* KrF2 (space group Fm-3m), at 4 GPa: r²SCAN+D4 (remark: doubtful: a missing or small moment may come from starting with too little spin, or none) density of states within about 0.2 eV of the Fermi level 2.717 states/eV per atom, mean Fermi velocity 1.102 10⁵ m/s, enthalpy relative to the I4/mmm structure 856.8 meV/atom
* tetragonal YInOTe2 (space group P4/nmm), with the lattice vectors of YInOSe2: LAK density of states within about 0.2 eV of the Fermi level 0.181 states/eV per atom
* rhombohedral Co3Pt2Al3 (space group R-3m), with the lattice vectors of Co3Pt2Ni3: SCAN+rVV10 density of states within about 0.2 eV of the Fermi level 0.425 states/eV per atom, spin polarisation near the Fermi level -33.05 %, largest spin moment on one atom 1.846 μB
* CuRuBr6 (space group C2/m): rev-vdW-DF2 density of states within about 0.2 eV of the Fermi level 0.613 states/eV per atom, spin polarisation near the Fermi level -23.02 %, largest spin moment on one atom 1.102 μB
* tetragonal CaV2In4 (space group I4/mmm), with the lattice vectors of CaTi2In4: r2SCAN meta-GGA density of states within about 0.2 eV of the Fermi level 0.664 states/eV per atom, spin polarisation near the Fermi level 6.53 %, largest spin moment on one atom 2.432 μB
* orthorhombic Si2C3 (space group Imma), +2.4% (010) biaxial strain: optB88-vdW (remark: doubtful: the k-mesh, or the interpolation on it, may be too coarse) density of states within about 0.2 eV of the Fermi level 0.231 states/eV per atom
* orthorhombic TaWMo4CuIr (space group Pmm2), +1% (010) biaxial strain: HSE06 hybrid DFT (remark: doubtful: the average over energy may be far from the value at the Fermi level itself, and can even change the other way) density of states within about 0.2 eV of the Fermi level 0.679 states/eV per atom
* RuFe3Ga4 (space group P4/mmm): vdW-DF2 density of states within about 0.2 eV of the Fermi level 1.212 states/eV per atom, spin polarisation near the Fermi level -57.96 %, largest spin moment on one atom 1.099 μB
* hexagonal VCrP (space group P-62m): HSE06 hybrid DFT density of states within about 0.2 eV of the Fermi level 0.481 states/eV per atom
* monoclinic PtVMoS6 (space group Cm), pressure: 1 GPa: DFT-LDA density of states within about 0.2 eV of the Fermi level 0.342 states/eV per atom
* tetragonal CeY2In3 (space group P4/mmm): DFT-LDA density of states within about 0.2 eV of the Fermi level 1.745 states/eV per atom, spin polarisation near the Fermi level 43.79 %, largest spin moment on one atom 0.540 μB
* FePt2Ni (space group P2/m): SCAN+rVV10 density of states within about 0.2 eV of the Fermi level 0.611 states/eV per atom, mean Fermi velocity 4.746 10⁵ m/s, spin polarisation near the Fermi level -45.30 %, largest spin moment on one atom 3.238 μB
* trigonal Hf2C (space group P-3m1): WC density of states within about 0.2 eV of the Fermi level 0.682 states/eV per atom, mean Fermi velocity 3.313 10⁵ m/s
* tetragonal Ti3Cu5 (space group P4/mmm): DFT (PBEsol) density of states within about 0.2 eV of the Fermi level 0.688 states/eV per atom, spin polarisation near the Fermi level -6.27 %, largest spin moment on one atom 0.261 μB
* CuAu2Sn4 (space group R-3m): DFT (PBEsol) density of states within about 0.2 eV of the Fermi level 0.406 states/eV per atom, shear modulus (Hill average) 19.58 GPa, Young's modulus (Hill average) 54.51 GPa, elastic constant C11 105.7 GPa, elastic constant C12 76.94 GPa, elastic constant C13 66.99 GPa
* PuZn2 (space group Fd-3m): WC density of states within about 0.2 eV of the Fermi level 1.714 states/eV per atom, spin polarisation near the Fermi level 68.75 %, largest spin moment on one atom 4.946 μB
* orthorhombic Ta2Mo5Co (space group Pmmm): HISS density of states within about 0.2 eV of the Fermi level 0.358 states/eV per atom, spin polarisation near the Fermi level 2.32 %, largest spin moment on one atom 1.889 μB
* CoN (space group F-43m), +1% biaxial strain in the (110) plane: v2-sregTM density of states within about 0.2 eV of the Fermi level 0.749 states/eV per atom, mean Fermi velocity 4.771 10⁵ m/s
* orthorhombic Ta3W2Mo3 (space group Immm), [010] axis strained uniaxially by +2.4%: DFT (PBEsol) density of states within about 0.2 eV of the Fermi level 0.469 states/eV per atom, energy relative to the unstrained cell 8.211 meV/atom, uniaxial stress, positive in tension 6.654 GPa
* orthorhombic Ag7Cd (space group Fmmm), with the lattice vectors of Ag7In: DFT (PBEsol) density of states within about 0.2 eV of the Fermi level 0.261 states/eV per atom
* rhombohedral Nb3Ta2Mo2 (space group R-3m), with the lattice vectors of Nb3Ru2Mo2: optB88-vdW density of states within about 0.2 eV of the Fermi level 0.833 states/eV per atom
* monoclinic gallium arsenide (space group P2/m): WC density of states within about 0.2 eV of the Fermi level 0.454 states/eV per atom, mean Fermi velocity 12.09 10⁵ m/s
* rhombohedral V4WC4N (space group R-3m): HSE06 hybrid DFT density of states within about 0.2 eV of the Fermi level 0.407 states/eV per atom
* Pt2CuAl4 (space group R-3m): DFT-LDA density of states within about 0.2 eV of the Fermi level 0.311 states/eV per atom